{"compound": "Si2CN4", "space_group": "Aea2, #41", "system": "+2.4% biaxial strain in the (001) plane, other dimensions held", "method": "HSE06@PBE", "computed band gap [eV]": 5.72}
{"compound": "Ga3Te2S", "space_group": "I4/mmm", "system": "at 3 GPa", "method": "r2SCAN", "lattice constant a [Å]": 3.920, "density [g/cm³]": 6.195, "mean distance to the nearest neighbour [Å]": 2.634, "mean distance from the Ga site to its 6 nearest neighbours [Å]": 2.824}
{"compound": "NaAuAs", "space_group": "P63/mmc", "method": "r2SCAN", "density of states within about 0.2 eV of the Fermi level [states/eV per atom]": 0.558}
{"compound": "Zr5TiN6", "space_group": "C2/m, #12", "system": "+1.5% uniaxial strain along [001]", "method": "LDA", "volume [Å³ per atom]": 11.3}
{"compound": "Y3VAu5", "space_group": "R-3", "method": "PBE", "energy of formation [eV per atom]": -0.68}
{"compound": "MgZn2O3", "space_group": "P6_3mc, #186", "system": "+1% biaxial strain in the (10-10) plane", "method": "PBE", "lattice constant c [Å]": 15.89, "density [g/cm³]": 4.515, "mean distance to the nearest neighbour [Å]": 2.003, "shortest distance from Mg to its first shell of neighbours [Å]": 1.988, "longest distance from Mg to its first shell of neighbours [Å]": 2.009, "strain normal to the (10-10) plane [%]": -0.998}
{"compound": "MgHgBi", "space_group": "F-43m, #216", "method": "PBE", "energy of formation [eV per atom]": 0.01}
{"compound": "Cu3Sn2Sb2", "space_group": "Cm, #8", "method": "PBEsol", "density [g/cm³]": 8.080, "mean distance to the nearest neighbour [Å]": 2.674, "lattice constant a [Å]": 12.45, "lattice constant b [Å]": 4.200, "lattice constant c [Å]": 5.619, "β of the conventional cell [°]": 110.1}